First-principles data

- monoclinic K3Y2USe6 (space group C2/m): r²SCAN+rVV10 formation energy per atom -1.91 eV atom⁻¹
- fcc argon (space group Fm-3m): r²SCAN+rVV10 formation energy per atom -0.11 eV atom⁻¹
- rhombohedral Na4Sc3US8 (space group R-3m): DFT-r2SCAN formation energy per atom -1.93 eV atom⁻¹
- CaNi2Sb (space group R-3m): DFT-r2SCAN formation energy per atom -0.42 eV atom⁻¹
- PdPtTe3 (space group R-3): r²SCAN+rVV10 formation energy per atom -0.31 eV atom⁻¹
- tetragonal TiNbGa2 (space group P4/mmm): DFT-r2SCAN formation energy per atom -0.44 eV atom⁻¹
- trigonal SrPtGeO6 (space group P-31c): DFT-r2SCAN formation energy per atom -1.52 eV atom⁻¹
- tetragonal K2CuBr4 (space group P4/mmm): r²SCAN+U+rVV10 formation energy per atom -1.31 eV atom⁻¹
- cubic Hf6In2S (space group Fm-3m): DFT-r2SCAN formation energy per atom -0.49 eV atom⁻¹
- K4Nb2O7 (space group C2/m): DFT-r2SCAN formation energy per atom -2.49 eV atom⁻¹
- orthorhombic Lu3Cu4Ge4 (space group Immm): DFT-r2SCAN formation energy per atom -0.64 eV atom⁻¹
- CrV2Te6 (space group C2/m): r²SCAN+rVV10 formation energy per atom -0.41 eV atom⁻¹